We ran r2SCAN on an O atom (neighbours Ga at 1.82 Å (which has 4 O), In at 2.10 Å (5 O), In at 2.25 Å (6 O); 2.72 Å from the defect) at interstitial H (charge -1; as H on metal; nearest metals In at 1.8 Å, In at 1.9 Å, In at 2.6 Å, Zn at 3.2 Å and In at 3.6 Å) in a-InGaZnO4 model prepared by cooling at 270 K/ps (remark: such values missed their lab check; a learned potential made the glass; usually not the lowest form at this charge) and found that its C_Q(¹⁷O) is 3.93 MHz and its quadrupole asymmetry parameter η is 0.34.